Simulation summary

* nitrogen interstitial in the subsurface region of Ru(10-10), nitrogen overlayer of 4.3 atoms/nm² (3 per cell), most loosely bound atom at its most stable interstitial site within a depth of 2.15 Å, others left adsorbed: rev-vdW-DF2 Δz of N from the topmost clean-surface atoms (positive outward) -0.74 angstrom, shortest d(N–Ru) 1.85 angstrom, shortest distance from this nitrogen atom to another nitrogen atom of the layer 3.13 angstrom, Bader charge of the nitrogen atom -0.94 e
* gallium monoarsenide, Bi(Ga), most stable geometry for each charge state: DD-r2SCAN diagonal component of the isotropic elastic dipole tensor, P11 = P22 = P33 (charge state +2, EF at VBM, positive for lattice expansion) 9.9 eV
* the reaction SiH4* → SiH3* + H* on Ni/Si-terminated NiSi(111) precovered with 1.7 CH2CHCH2 per nm², 1.16 nm² cell: harmonic transition-state theory on r2SCAN+rVV10//rev-vdW-DF2 (remark: the same calculation in rev-vdW-DF2 missed its lab check on clean surfaces' barriers; it may split as it lands) log10 k_fwd (s⁻¹) at 200 °C 11.5, log10 k_fwd (s⁻¹) at 300 °C 11.6, log10 k_fwd (s⁻¹) at 400 °C 11.7
* OCH3-functionalized α-cristobalite SiO2(101) (4.9 groups/nm²), surface O atom (bonded to H and Si; donating an H bond to Br; 1.3 Å below the adsorbate-free surface's top heavy atom) beside reacted HBr (split into CH3Br (with CH3 from the slab, with no bond to the surface) and H (on O)), coverage 0.61 × 10¹⁴ cm⁻²: r2SCAN+rVV10 (remark: other products may be lower) internuclear distance of the oxygen-hydrogen bond 0.97 angstrom, internuclear distance of the oxygen-silicon bond 1.62 angstrom, H···A contact length of the donated hydrogen bond (A = Br) 2.40 angstrom
* gallium zinc oxide (amorphous, 1 Ga per 1 Zn), Ga atom (with a share of the trapped electrons; neighbours O at 1.85, 1.97 and 2.00 Å; nearest metal Zn at 2.40 Å; 1.68 Å from the defect) at an O vacancy (charge 0; the missing O was bonded to 2 Ga and 1 Zn; nearest metals Zn at 1.4 Å, Ga at 1.7 Å, Ga at 3.0 Å, Ga at 3.1 Å and Ga at 3.4 Å): r2SCAN (remark: not checked against measurements; a learned potential made the glass; with the core hole its sign may differ) initial-state ΔBE(Ga 1s) vs. the Ga mean in the defect-free film -0.35 eV, initial-state chemical shift of the Ga 1s XPS binding energy from the same atom's defect-free value -0.33 eV
* Mg at the Σ13(431)[-111] symmetric tilt GB in bcc Mo, dopant on Mo site, 0.99 dopant atoms/nm²: r2SCAN + Landauer transport (remark: this method missed its lab check on pure metals' clean boundaries; may not be converged) solute-induced increase in specific grain boundary resistance 0.022 fΩ m², Sharvin-corrected specific resistance 0.833 fΩ m², mean electron reflection probability 49.7 %, Landauer G/A 0.5966 ×10¹⁵ S/m²
* parallel bilayer of CdI2-type ZnBr2 on ZrS2 with its upper layer shifted 1/6 of the cell's long diagonal from AbC CaB stacking, ABC notation read from the bottom, anion planes capitalized, common strained lattice, AbC AbC reached at 1/3: r2SCAN+rVV10 (remark: not checked against measurements) E − E(AbC AbC) 38.70 meV per unit cell, vertical separation between the closest atomic planes of neighboring layers 3.470 angstrom, dipole potential step (upper vacuum relative to lower vacuum) 100.7 mV
* complex of H with a Ge dangling bond (three Ge neighbors) in the vicinity of the Ge(001)/GeO2 interface, 1.4 Å from interface 2 on the Ge side: r2SCAN (remark: one site in one model; a lower structure may be missing; not checked against measurements) binding energy Eb (> 0 if bound) with respect to the H interstitial 6.3 Å deep in Ge, for EF at the Ge VBM 1.80 eV, binding energy with respect to the hydrogen interstitial 6.3 Å deep in the germanium (positive when bound) for a Fermi level in the middle of the germanium band gap 1.80 eV, binding energy Eb vs. H_i located 6.3 Å into the Ge (EF at the Ge CBM, positive = bound) 1.61 eV